formula & space group & theory & average volume per atom [Å^3/atom] \\
\hline
ScCo2Al & Pm-3m & HSE12s & 12.9 \\
Ag2In2SSe3 & C2 & r²SCAN & 27.1 \\
ordered Mg$_{0.25}$Cd$_{0.25}$Zn$_{0.5}$S & I$\bar{4}$2m, No. 121 & HSE06 & 21.9 \\
TlCdLi$_2$ & F$\bar{4}$3m, No. 216 & MACE-MPA-0 (machine-learned potential) & 20.2 \\
Ga$_2$In$_6$Ba & P4/mmm, No. 123 & GGA-PBEsol & 25.5 \\
Ca2PdO3 & Immm & GGA-PBEsol & 12.9 \\
InCdAg$_2$La & P4/mmm, No. 123 & vdW-DF3-opt1 & 23.9 \\
ordered GaSb$_{0.875}$P$_{0.125}$ & P3m1, No. 156 & HSE06 & 27.7 \\
CoPd3 & P63/mmc & r²SCAN & 14.2 \\
Ba$_2$AsH & P4/nmm, No. 129 & r²SCAN & 28.8 \\
Hf2NbMoC4 & R3m & MACE-MPA-0 (machine-learned potential) & 11.7 \\
NbGe & P2$_1$3, No. 198 & PET-OMAD-S (machine-learned potential) & 16.6 \\